Simulation summary

Calculations on SrSnO2 (Pmmn) with HSE06 yield a calculated bandgap of 1.79 eV.

Calculations on intermetallic Ti3CoPd2 (P4/mmm, no. 123) with r²SCAN yield an unscreened plasma energy of the conduction electrons of 4.08 eV, a lowest of the three principal unscreened plasma energies of 2.73 eV, a lowest bulk plasmon energy of 12.00 eV, a negative of the ratio of the real to the imaginary part of the permittivity at 633 nm of 0.01, an αs (opaque sample) of 42 % and a VLT (10 nm film) of 32 %.

Calculations on AgCuGaF6 (C2/c) with r2SCAN+U yield a distance to the convex hull of 30 meV/atom and a mass per unit volume of 4.84 g cm⁻³.

With r2SCAN+U+rVV10, we obtain for the cobalt titanium iodide CoTiI6 (C2/m, no. 12) a minimum titanium–iodine bond distance d_min of 2.75 Å and a minimum cobalt–iodine bond distance d_min of 2.78 Å.

With r2SCAN+rVV10, we obtain for the lithium strontium tin selenide Li2SrSnSe4 (I-42m, no. 121) a heat of formation of -1.32 eV per atom.

Calculations on the silver copper nickel fluoride Ag2CuNiF6 (P21/c, no. 14) with r2SCAN+U yield an energy separation to the next valence band of the same spin of 0.08 eV.

With r2SCAN+rVV10, we obtain for Cd4KAsP2 (R-3m, no. 166) a minimum cadmium–phosphorus bond distance d_min of 2.57 Å, a minimum cadmium–arsenic bond distance d_min of 2.79 Å and a minimum potassium–phosphorus bond distance d_min of 3.34 Å.

With r²SCAN, we obtain for Y6C3SeS2 (C2/m) a calculated bandgap of 0.12 eV.

With r²SCAN, we obtain for Sc4SiC2Bi (P-6m2, no. 187) an average atomic basin volume of scandium from Bader analysis of 10.7 Å3, an average atomic basin volume of silicon from Bader analysis of 28.3 Å3, an average atomic basin volume of carbon from Bader analysis of 18.2 Å3 and an average atomic basin volume of bismuth from Bader analysis of 33.5 Å3.

With r²SCAN, we obtain for intermetallic Hf2VZn (P4/mmm, no. 123) an optical dielectric constant (real part, 633 nm) of 7.2 and an imaginary part of the dielectric function at 633 nm of 21.

Calculations on gadolinium chromate(V) (I4122, no. 98) with r2SCAN+U yield a main component Vzz of the EFG tensor at Gd of -3.39 ×10²¹ V/m², an asymmetry parameter η of the Gd EFG tensor of 0.95, a modulus of the gadolinium nuclear quadrupole coupling e²Qq/h of 104 MHz, a max. NQR freq. (Gd) of 59.5 MHz, a main component Vzz of the EFG tensor at Cr of 10.4 ×10²¹ V/m² and an asymmetry parameter η of the Cr EFG tensor of 0.25.

With r²SCAN, we obtain for intermetallic La2NiSn (Pnma, no. 62) an average QTAIM charge of La of 1.27 e, an average QTAIM charge of Ni of -0.92 e and an average QTAIM charge of Sn of -1.62 e.

Calculations on ZrPd5Au6 (Immm) with r²SCAN yield a C_abs/V of a small sphere in water (400–700 nm) of 15 μm²/μm³ and a C_abs/V of a small sphere in water (700–1350 nm) of 4.7 μm²/μm³.

With r2SCAN+rVV10, we obtain for C8H9CuF8N4Sb (P4/nmm, no. 129) an average QTAIM charge of Cu of 1.20 e, an average QTAIM charge of Sb of 3.39 e, an average QTAIM charge of C of 0.56 e, an average QTAIM charge of N of -1.30 e, an average QTAIM charge of H of 0.23 e and an average QTAIM charge of F of -0.75 e.

With r²SCAN, we obtain for intermetallic La3Co7Cu2 (R-3m, no. 166) a net magnetization of 0.00 μB per atom.

With r²SCAN, we obtain for Fe5Nb2GeB2 (P4/mbm, no. 127) a per-atom electron population of the occupied Ge(4p) states of 3.0, a centroid of the occupied Ge 4p PDOS (EF = 0) of -4.39 eV, a per-atom electron population of the occupied B(2p) states of 2.7 and a centroid of the occupied B 2p PDOS (EF = 0) of -4.21 eV.

With r²SCAN, we obtain for intermetallic Hf3Mn2Au (P4/mmm, no. 123) an unscreened plasma frequency of 3.88 eV, a √⟨v_F²⟩ of 3.20 ×10⁵ m/s, a ρλ of 11.4 ×10⁻¹⁶ Ω m², a lowest Drude plasma frequency of 1.78 eV, a highest plasma frequency ωp in any direction of 4.59 eV and a product of bulk resistivity and mean free path (ρ0λ) along the optimal axis of 8.38 ×10⁻¹⁶ Ω m².

With r²SCAN, we obtain for intermetallic Ti4TaCo5 (P4/mmm, no. 123) a per-atom electron population of the occupied Ti(3d) states of 2.9, a centroid of the occupied Ti 3d PDOS (EF = 0) of -2.34 eV, a per-atom electron population of the occupied Ta(5d) states of 4.2, a centroid of the occupied Ta 5d PDOS (EF = 0) of -2.73 eV, a per-atom electron population of the occupied Co(3d) states of 7.8 and a centroid of the occupied Co 3d PDOS (EF = 0) of -2.69 eV.

With r²SCAN, we obtain for intermetallic Y6Ir5Ag (Immm, no. 71) a shear modulus of 43.9 GPa, a modulus of elasticity of 118 GPa, a Poisson ratio of 0.34, a mass per unit volume of 10.9 g cm⁻³, a bulk modulus of 126 GPa and an A^U of 0.20.

Calculations on ZnPt2O6 (P-31m) with HSE06 yield a calculated bandgap of 0.00 eV.

With r2SCAN+U, we obtain for schafarzikite (FeSb2O4) a size of the spin moment per iron atom with spin-orbit interaction included of 3.46 μ_B.

Calculations on the thallium palladium selenide Tl2PdSe2 (Pbam, no. 55) with r2SCAN+rVV10 yield a reflectance at a wavelength of 450 nm of 42 %, a reflectance at a wavelength of 550 nm of 42 %, a reflectance at a wavelength of 633 nm of 47 % and a reflectance at a wavelength of 650 nm of 49 %.

With r2SCAN+rVV10, we obtain for Y3AsTe2 (Immm, no. 71) a L* (CIELAB colour) of 51, an a* value of -2, a CIELAB b* (+ yellow, − blue) of -8 and a CIE 1976 a,b chroma of 8.

With r²SCAN, we obtain for Pd3Te2Se2 (C2/m, no. 12) an imaginary part of the interband dielectric function at 3 eV of 4.9 and an imaginary part of the interband dielectric function at 5 eV of 4.5.